{"formula": "low-density a-InGaZnO4 (ρ = 4.75 g/cm³)", "case": "Ga atom (bonded to 5 O at 1.85 to 2.02 Å), defect-free, quenched sample 6", "xc": "r2SCAN with semicore states", "remark": "such values missed their lab check; a learned potential made the glass", "quadrupole coupling C_Q of ⁷¹Ga [MHz]": -11.2}